DFT results

With r2SCAN+rVV10, we obtain for a (0001)-cut slab of B4 (wurtzite, P63mc) GaN with 7 cationic layers and vacuum on both sides (2×2 supercell, 3 OH⁻ adsorbed on the positive surface and as many H⁺ on the negative surface per 35 Å² cell) (remark: not checked against measurements) a surface excess stress parallel to the cell edge of length 6.37 Å (positive values indicate tension) of 1.91 N/m, a surface stress ⊥ 6.37 Å cell edge (+ tensile, − compressive) of 1.34 N/m and a magnitude of the surface stress f_xy (x along the 6.37 Å cell edge) of 0.01 N/m.